crystal & system & functional & remark & result \\
\hline
pyridine adsorbed on 4H-SiC(0001), with one OH on each top Si atom & coverage 1.02 per nm², intact & ωB97M-V//r²SCAN+rVV10 & not checked against measurements; an idealized termination & ΔE$_{ads}$ (negative means binding) -0.50 eV \\
Mo(C5H7O2)3 adsorbed on the (110) facet of Mo & acac: acetylacetonate & r²SCAN+rVV10//rev-vdW-DF2 & the same calculation in rev-vdW-DF2 missed its lab check & binding energy to the surface (negative if bound) -7.29 eV; formation energy relative to Mo(s), CH$_4$(g), H$_2$O(g) and H$_2$(g) 9.86 eV \\
CF$_3$COOH adsorbed on H-terminated Si(111), with one H on each top Si atom & molecular adsorbate, areal density 0.87 nm⁻² & ωB97M-V//r²SCAN+rVV10 & not checked against measurements; at best metastable, as a reacted form is lower in r2SCAN+rVV10 & ΔE$_{ads}$ (negative means binding) -0.27 eV \\
PCl3 adsorbed on hydroxylated α-Al2O3(0001), with 15.3 bridging OH per nm² & coverage 0.73 per nm², intact & rev-vdW-DF2//r²SCAN+rVV10 & not checked against measurements; at best metastable, as a reacted form is lower in r2SCAN+rVV10 & ΔE$_{ads}$ (negative means binding) -0.55 eV \\
N(CH$_3$)$_3$ on the (111) surface of rhodium precovered with 9.9 AlCl species per nm² & surface cell area 1.01 nm² & optB88-vdW//rev-vdW-DF2 & the same calculation in rev-vdW-DF2 missed its lab check on clean surfaces & binding energy to the surface (negative if bound) -0.52 eV \\
BCl3 adsorbed on bare amorphous InGaZnO4 & coverage 0.86 per nm², intact & r²SCAN+rVV10 & not checked against measurements; partly dissociated, with a bond stretched by over 18%; one small patch, and a learned potential made the glass; at best metastable, as a reacted form is lower in r2SCAN+rVV10 & ΔE$_{ads}$ (negative means binding) -2.34 eV \\
BuNH2 adsorbed on bare Ru(0001) & coverage 0.99 per nm², intact & rev-vdW-DF2 & the same calculation in r2SCAN+rVV10 missed its lab check & ΔE$_{ads}$ (negative means binding) -1.63 eV \\
SiH2 adsorbed on hydroxylated monoclinic ZrO2(-111), with 4.5 bridging OH per nm² & coverage 0.75 per nm², intact & RPBE-D3//r²SCAN+rVV10 & not checked against measurements; a bond of the surface opens & ΔE$_{ads}$ (negative means binding) -2.39 eV \\
CHF$_3$ on bare CoSi$_2$(111) terminated by a Si-Co-Si trilayer & molecular adsorbate, areal density 0.91 nm⁻² & rev-vdW-DF2 & not checked against measurements & ΔE$_{ads}$ (negative means binding) -0.16 eV \\
adsorbed MoO$_2$Cl$_2$ on an unsupported MoS$_2$ monolayer & molecular adsorbate, areal density 0.72 nm⁻² & HSE06-D3//r²SCAN+rVV10 & not checked against measurements & ΔE$_{ads}$ (negative means binding) -0.72 eV \\
In(acac)3 adsorbed on α-cristobalite SiO2(101) with 4.9 single silanols per nm² & molecular adsorbate, areal density 0.61 nm⁻² & ωB97M-V//r²SCAN+rVV10 & the same calculation in r2SCAN+rVV10 missed its lab check & ΔE$_{ads}$ (negative means binding) -1.52 eV \\
TiF3 adsorbed on Si-terminated C54-TiSi2(111) precovered with 8.8 Si per nm² & 1.36 nm² cell & rev-vdW-DF2 & this method missed its lab check on clean surfaces & binding energy to the surface (negative if bound) -1.63 eV; ΔE$_{ads}$ relative to the clean surface (positive = weaker adsorption) 0.14 eV \\
tBuOH adsorbed on bare cubic TaN(100), distorted & coverage 0.65 per nm², intact & r²SCAN+rVV10 & this method missed its lab check; the thin slab distorts; the surface is metastable, as it has a lower form & ΔE$_{ads}$ (negative means binding) -1.36 eV \\
ZrCl$_4$ on 2×1-reconstructed Si$_{0.5}$Ge$_{0.5}$(100) with both atoms of each dimer capped by one Cl & molecular adsorbate, areal density 0.82 nm⁻² & RPBE-D3//r²SCAN+rVV10 & not checked against measurements; one random arrangement of the alloy & ΔE$_{ads}$ (negative means binding) -0.28 eV \\
AlMe2(OiPr) adsorbed on Ge(100)-(2×1), with one H on each dimer atom & molecular adsorbate, areal density 0.78 nm⁻² & r²SCAN+rVV10 & not checked against measurements; counts from the monomer, though the vapour can be largely dimers; at best metastable, as a reacted form is lower in r2SCAN+rVV10 & ΔE$_{ads}$ (negative means binding) -0.62 eV \\
CF$_4$ on F- and NH-terminated β-Si$_3$N$_4$(0001) (6.0 and 6.0 per nm², respectively) & molecular adsorbate, areal density 0.67 nm⁻² & rev-vdW-DF2//r²SCAN+rVV10 & not checked against measurements & ΔE$_{ads}$ (negative means binding) -0.19 eV \\
atomic F adsorbed on Ir(211) precovered with 5.5 H per nm² & 1.09 nm² cell & rev-vdW-DF2 & this method missed its lab check on clean surfaces & binding energy to the surface (negative if bound) -3.67 eV; ΔE$_{ads}$ relative to the clean surface (positive = weaker adsorption) 0.59 eV \\
adsorbed CH$_3$NC(CH$_3$)NCH$_2$ on Al-terminated RuAl(100) & - & RPBE//rev-vdW-DF2 & the same calculation in rev-vdW-DF2 missed its lab check & binding energy to the surface (negative if bound) -2.34 eV; formation energy (gas-phase references: CH$_4$, NH$_3$, H$_2$) 4.44 eV \\
tricarbonyl(2,3-dimethylbutadiene)ruthenium adsorbed on amorphous Si2N2O with 1.7 NH2, 3.4 OH and 3.4 NH per nm² & coverage 0.85 per nm², intact & ωB97M-V//r²SCAN+rVV10 & not checked against measurements; one small patch, and a learned potential made the glass; the surface is metastable, as it has a lower form & ΔE$_{ads}$ (negative means binding) -0.90 eV \\
HfCl$_4$ on C-type (bixbyite) Y$_2$O$_3$(111) after fluorination to 9.3 F per square nanometre & molecular adsorbate, areal density 0.52 nm⁻² & HSE06-D3//r²SCAN+rVV10 & not checked against measurements; one of several forms of this termination & ΔE$_{ads}$ (negative means binding) -2.90 eV \\
Pt(MeCp)Me3 adsorbed on bare MgO(100) & molecular adsorbate, areal density 0.71 nm⁻² & HSE06-D3//r²SCAN+rVV10 & not checked against measurements & ΔE$_{ads}$ (negative means binding) -1.08 eV \\
Hf(NMe2)4 on the clean Ni(111) surface & molecular adsorbate, areal density 1.20 nm⁻² & rev-vdW-DF2 & the same calculation in r2SCAN+rVV10 missed its lab check & ΔE$_{ads}$ (negative means binding) -2.60 eV \\
CH$_3$CHCH$_2$ on Co/Si-terminated CoSi(100) & - & optB88-vdW//rev-vdW-DF2 & the same calculation in rev-vdW-DF2 missed its lab check & binding energy to the surface (negative if bound) -1.29 eV; formation energy ΔE$_f$ with respect to gaseous CH$_4$ and H$_2$ 1.51 eV \\
AlHF2 adsorbed on Al-terminated Al3Ti(110) & - & rev-vdW-DF2 & this method missed its lab check & binding energy to the surface (negative if bound) -1.86 eV; formation energy relative to Al(s), HF(g) and H$_2$(g) -4.07 eV \\
HfCp(NMe2)3 adsorbed on fluorinated β-Ga2O3(010), with 2.9 terminal F and 8.7 bridging F per nm² & molecular adsorbate, areal density 0.73 nm⁻² & r²SCAN+rVV10 & not checked against measurements; the surface is metastable, as it has a lower form & ΔE$_{ads}$ (negative means binding) -3.35 eV \\
EtOH adsorbed on bare NiAl(110) & molecular adsorbate, areal density 1.08 nm⁻² & r²SCAN+rVV10 & this method missed its lab check & ΔE$_{ads}$ (negative means binding) -0.88 eV \\
atomic H adsorbed on GaAs(100)-(2×2), ending in As dimers with one H each & coverage 0.78 per nm² & r²SCAN+rVV10 & not checked against measurements; at best metastable, as a reacted form is lower in r2SCAN+rVV10; a bond of the surface opens & ΔE$_{ads}$ (negative means binding) -1.59 eV; binding energy relative to ½ H$_2$ (negative = more stable than ½ H$_2$) 0.74 eV \\
SO$_2$ on an initially clean (010) face of NiSi, orthorhombic Pnma cell, shortest axis b & molecular adsorbate, areal density 0.89 nm⁻² & vdW-DF2 & not checked against measurements; the thin slab distorts; the surface is metastable, as it has a lower form & ΔE$_{ads}$ (negative means binding) -2.36 eV \\
SiMe3(OH) adsorbed on hydroxylated anatase TiO2(001), with 4.7 terminal OH per nm² & molecular adsorbate, areal density 0.78 nm⁻² & r²SCAN+rVV10 & not checked against measurements; the real surface's reconstruction is left out & ΔE$_{ads}$ (negative means binding) -0.98 eV \\
adsorbed CH$_3$CH$_2$CH$_3$ on Si-terminated TaSi$_2$(10-12) & - & optB88-vdW//rev-vdW-DF2 & the same calculation in rev-vdW-DF2 missed its lab check & binding energy to the surface (negative if bound) -0.40 eV; formation energy ΔE$_f$ with respect to gaseous CH$_4$ and H$_2$ 0.94 eV \\
HBr adsorbate on a fluorinated m-HfO$_2$(-111) slab, 18.3 F atoms/nm² & molecular adsorbate, areal density 0.76 nm⁻² & ωB97M-V//r²SCAN+rVV10 & not checked against measurements; the surface is metastable, as it has a lower form & ΔE$_{ads}$ (negative means binding) -0.38 eV \\
HexSH adsorbed on bare W(110) & coverage 0.88 per nm², intact & r²SCAN+rVV10 & this method missed its lab check; at best metastable, as a reacted form is lower in r2SCAN+rVV10 & ΔE$_{ads}$ (negative means binding) -2.35 eV \\